Computed values

[PBEsol] trigonal C3HfNbV (P3m1, no. 156), (11-20)-oriented surface, 4.7 Å thick film: average DOS within approximately ±0.2 eV of the Fermi level = 0.535 states/eV per atom
[AM05] monoclinic BaGa2GeIn (C2, no. 5): average DOS within approximately ±0.2 eV of the Fermi level = 0.286 states/eV per atom
[r2SCAN] AlTaTiW, (110)-oriented slab, ~12 Å thick: average DOS within approximately ±0.2 eV of the Fermi level = 0.691 states/eV per atom
[HSE06] orthorhombic Fe5Si (Cmmm, no. 65), (010)-oriented surface, 11.8 Å thick film: average DOS within approximately ±0.2 eV of the Fermi level = 0.352 states/eV per atom, DOS spin polarization near EF = -36.70 %, largest local spin magnetic moment μ_spin = 3.118 Bohr magnetons
[PBEsol] orthorhombic La2Ni3 (Cmce, no. 64), (110)-oriented surface, 6.6 Å thick film: average DOS within approximately ±0.2 eV of the Fermi level = 0.654 states/eV per atom
[TASK] orthorhombic IrSiY2 (Amm2, no. 38): average DOS within approximately ±0.2 eV of the Fermi level = 0.546 states/eV per atom, ⟨vF⟩ = 3.707 10⁵ m/s
[PBEsol] tetragonal RhTi2 (I4/mmm, no. 139), (001)-oriented surface, 9.7 Å thick film: average DOS within approximately ±0.2 eV of the Fermi level = 1.514 states/eV per atom
[optB88-vdW] hexagonal ordered W0.5Mo0.5Ge (P-6m2, no. 187), (11-20)-oriented surface, 6.3 Å thick film: average DOS within approximately ±0.2 eV of the Fermi level = 0.668 states/eV per atom
[HSE06] tetragonal AgAl2Co (I-4m2, no. 119): average DOS within approximately ±0.2 eV of the Fermi level = 0.238 states/eV per atom, ⟨vF⟩ = 7.850 10⁵ m/s
[PBEsol] tetragonal BiHfZr (I4mm, no. 107): average DOS within approximately ±0.2 eV of the Fermi level = 0.897 states/eV per atom, ⟨vF⟩ = 3.007 10⁵ m/s, GH = 57.04 GPa, isotropic Young's modulus in the Voigt–Reuss–Hill (VRH) scheme = 145.7 GPa, elastic stiffness coefficient c11 = 160.7 GPa, elastic stiffness coefficient c12 = 102.8 GPa
[GAM] tetragonal Ga3PdSc4 (P4/mmm, no. 123), (110)-oriented surface, 11.7 Å thick film: average DOS within approximately ±0.2 eV of the Fermi level = 0.758 states/eV per atom
[MVS] MgHf4InN2 (P-6m2), (11-20) surface, 8.0 Å film: average DOS within approximately ±0.2 eV of the Fermi level = 0.502 states/eV per atom
[r2SCAN] rhombohedral AuNiSn6 (R-3, no. 148): average DOS within approximately ±0.2 eV of the Fermi level = 0.387 states/eV per atom
[HSE12] rhombohedral Al2Au4CuMg (R-3m, no. 166): average DOS within approximately ±0.2 eV of the Fermi level = 0.199 states/eV per atom
[r2SCAN] BiTaTi2, (110)-oriented slab, ~12 Å thick, outermost Bi replaced by Sb: average DOS within approximately ±0.2 eV of the Fermi level = 0.785 states/eV per atom
[r2SCAN] monoclinic Nb8Ta3 (C2/m, no. 12), (001)-oriented surface, 12.4 Å thick film: average DOS within approximately ±0.2 eV of the Fermi level = 1.246 states/eV per atom
[LDA] tetragonal AuIn4Ti5 (P4/mmm, no. 123): average DOS within approximately ±0.2 eV of the Fermi level = 0.897 states/eV per atom
[PBEsol] RhW, (110)-oriented slab, ≈8-Å-thick layer, film plane {100} in the underlying cubic frame, outermost Rh exchanged for Co: average DOS within approximately ±0.2 eV of the Fermi level = 1.147 states/eV per atom, DOS spin polarization near EF = -20.90 %, largest local spin magnetic moment μ_spin = 0.738 Bohr magnetons
[BEEF-vdW] tetragonal Nb4Ti4Zn (I4/mmm, no. 139), (100)-oriented surface, 14.0 Å thick film: average DOS within approximately ±0.2 eV of the Fermi level = 1.324 states/eV per atom
[r2SCAN] O3-CoO2, atomically thin sheet, 1-layer-thick film: average DOS within approximately ±0.2 eV of the Fermi level = 0.640 states/eV per atom, DOS spin polarization near EF = -99.97 %, largest local spin magnetic moment μ_spin = 0.710 Bohr magnetons
[r2SCAN] Hf2MnRh, (110)-oriented slab, ~9 Å thick: average DOS within approximately ±0.2 eV of the Fermi level = 0.616 states/eV per atom, DOS spin polarization near EF = -45.42 %, largest local spin magnetic moment μ_spin = 3.338 Bohr magnetons
[LDA] cubic GaMgPd2 (Fm-3m, no. 225): average DOS within approximately ±0.2 eV of the Fermi level = 0.398 states/eV per atom, ⟨vF⟩ = 8.612 10⁵ m/s
[HSE06] Sc5SnBi4 (I4/m), (110) surface, 13.2 Å film: average DOS within approximately ±0.2 eV of the Fermi level = 0.311 states/eV per atom
[r2SCAN+SOC] orthorhombic Ba3Ge4 (Immm, no. 71), (100)-oriented surface, 10.6 Å thick film: average DOS within approximately ±0.2 eV of the Fermi level = 0.365 states/eV per atom